Computed values

r2SCAN+rVV10 gives TlAg2InSe4 (I-4) a spectral position of the reflectivity minimum of 570 nm and a reflectance at the local minimum of the reflection spectrum of 22 %.
r2SCAN predicts that orthorhombic lanthanum palladium silicide (La₂Pd₅Si₃) (Cmc2₁) has a nearest-neighbour Pd–Si distance of 2.39 Å, a nearest-neighbour La–Pd distance of 3.13 Å and a nearest-neighbour La–Si distance of 3.13 Å.